- tetragonal FeCoPt₂ [P4/mmm]: DFT (PBEsol) minimum eigenvalue of the electron-phonon resistivity tensor ρ_e-ph at 300 K 4.00 μΩ cm, mean current spin polarization ⟨P⟩ (e-ph scattering only) 87 %, magnitude of the mean phonon-limited current spin polarization 87 %, phonon-limited current spin polarization P, maximized over direction 89 %
- cubic SrCaNi₂H₆ [Fm3̄m]: DFT (PBEsol) minimum eigenvalue of the electron-phonon resistivity tensor ρ_e-ph at 300 K 3.29 μΩ cm, electrical resistivity anisotropy ratio (max/min) 1.00, phonon-limited electrical resistivity at 77 K from the Ziman formula 0.18 μΩ cm, relative temperature coefficient of the electron-phonon resistivity, d(ln ρ)/dT, at 300 K 0.751 % per K, Drude transport lifetime τ_tr at T = 300 K 57.6 fs, unscreened plasma energy ħω_p calculated with the PBEsol functional 5.08 eV